Q: What does RPBE give for a (1 2 1)-oriented orthorhombic Mn₄Zr₃Ge₄ surface (Immm)?
A: The N adsorption energy (RPBE) is -1.40 eV.

Task: estimate the RPBE result for the (110) surface of SmCoSi2 (Cmcm).
Answer: N adsorption energy (RPBE) -0.63 eV